[RPA@r2SCAN] Li2CuRh3S6 (R-3): ΔH_f = -0.81 eV/atom
[DFT-PBEsol] TaH (Cccm, no. 66): ΔH_f = -0.24 eV/atom
[LAK] CuAgZnSiSTe₃ (P1, no. 1) (remark: doubtful: it includes the strain energy of another functional's geometry): ΔH_f = -0.31 eV/atom
[r2SCAN+D3(BJ)] Th₃Te₃H₃IBr₂ (Cm, no. 8): ΔH_f = -1.44 eV/atom
[PET-OMAD-S (machine-learned potential)] ZrNbC (R3m): ΔH_f = -0.58 eV/atom
[mBEEF] KInS (P2₁/m, no. 11): ΔH_f = -0.83 eV/atom
[DFT-PBEsol] La2CF2 (P-3m1): ΔH_f = -2.28 eV/atom
[MACE-MPA-0 (machine-learned potential)] La₂ScInO (P4/mmm, no. 123): ΔH_f = -1.47 eV/atom
[DFT-PBEsol] KAlF₂Cl₂ (P4/mmm, no. 123): ΔH_f = -2.59 eV/atom
[DFT-PBEsol] LiPd₂H (Fd-3m, no. 227): ΔH_f = -0.12 eV/atom
[hybrid DFT (HSE06)] Ta4Cu3 (P6/mmm): ΔH_f = 0.08 eV/atom
[DFT (LDA)] GaAl₄N₂As₃ (I-4m2, no. 119): ΔH_f = -0.63 eV/atom
[DFT-PBEsol] ordered Ga₀.₇₅Al₀.₂₅P₀.₇₅As₀.₂₅ (R3m, no. 160): ΔH_f = -0.41 eV/atom
[RPA@r2SCAN] AlAsSiS (P3m1): ΔH_f = -0.65 eV/atom
[DFT (r2SCAN)] PbHgSTe (Pmm2): ΔH_f = -0.28 eV/atom
[r2SCAN+rVV10] SnPbCl₂I₂ (P-1, no. 2): ΔH_f = -1.09 eV/atom
[DFT (r2SCAN)] TiMo₃S₆Te₂ (P3m1, no. 156) (remark: doubtful: it includes the strain energy of another functional's geometry): ΔH_f = -0.87 eV/atom
[OFR2] Al₇Sb (P-6m2, no. 187): ΔH_f = 0.16 eV/atom
[MS0] ordered AlP₀.₂As₀.₂Sb₀.₆ (Imm2, no. 44): ΔH_f = -0.39 eV/atom
[MACE-MPA-0 (machine-learned potential)] Ba₂TiNbO₆ (Fm-3m, no. 225): ΔH_f = -3.09 eV/atom
[optB86b-vdW] InB4PAs4 (I-4) (remark: doubtful: it includes the strain energy of another functional's geometry): ΔH_f = 0.06 eV/atom
[MS1] FrK₂TaO₄ (I-42m, no. 121): ΔH_f = -2.32 eV/atom
[DFT-PBEsol] Mg3Zn2S5 (R3m): ΔH_f = -1.17 eV/atom
[hybrid DFT (HSE06)] NiRh₂ (I4/mmm, no. 139): ΔH_f = 0.11 eV/atom